Calculations on Ta3S2 (I4/mmm) with rVV10 yield a bulk elastic modulus of 79 GPa.